Task: estimate the DFT (r2SCAN) result for substitutional nitrogen on the oxygen site in monoclinic GaInO4Zn (P2/m) (ordered cation arrangement, O site bonded to 2 Ga and 2 Zn at 2.03 Å on average, net magnetization 1 μB (q = 0), 0 μB (q = -1)) (remark: such energies were too low in their lab check).
Answer: Franck-Condon photoionization energy for electron release from charge -1 1.29 eV and vertical luminescence energy for valence-band hole capture, initial defect charge -1 0.50 eV